First-principles data

TaRhIrAl (I-4m2), 193Ir Mössbauer spectrum by r2SCAN -> isomer shift against Ir metal (Ir) 0.59 mm/s
Co3 Ir2 Ni2 (C2/m), Ir-193 Mossbauer data by r2SCAN -> isomer shift against Ir metal (Ir) 0.69 mm/s
NiIrZnGa (F-43m), 193Ir Mössbauer spectrum by r2SCAN -> isomer shift against Ir metal (Ir) -0.37 mm/s, quadrupole splitting (Ir) 0.00 mm/s
Ir2 Rh1 Zn8 (Immm), Ir-193 Mossbauer data by r2SCAN -> isomer shift against Ir metal (Ir) 0.02 mm/s
In4 Ir1 Pt1 Sr2 (Amm2), Ir-193 Mossbauer data by r2SCAN -> isomer shift against Ir metal (Ir) 0.11 mm/s
As1 Ir1 La3 (Cmcm), Ir-193 Mossbauer data by r2SCAN+rVV10 -> isomer shift against Ir metal (Ir) 3.77 mm/s
Ir1 Ni3 (Pm-3m), Ir-193 Mossbauer data by r2SCAN -> isomer shift against Ir metal (Ir) 0.65 mm/s, quadrupole splitting (Ir) 0.00 mm/s
I6 Ir1 V1 (P-31m), Ir-193 Mossbauer data by r2SCAN+rVV10 -> isomer shift against Ir metal (Ir) -1.74 mm/s
In4 Ir2 Zr5 (Pbam), Ir-193 Mossbauer data by r2SCAN -> isomer shift against Ir metal (Ir) 1.75 mm/s
Cs1 Ir2 Sb2 (I4/mmm), Ir-193 Mossbauer data by r2SCAN+rVV10 -> isomer shift against Ir metal (Ir) -0.89 mm/s
As1 Ir1 Mg1 O6 (P-31c), Ir-193 Mossbauer data by r2SCAN -> isomer shift against Ir metal (Ir) -0.11 mm/s
Ba8IrPt2In (P2/m), 193Ir Mössbauer spectrum by r2SCAN -> isomer shift against Ir metal (Ir) 3.06 mm/s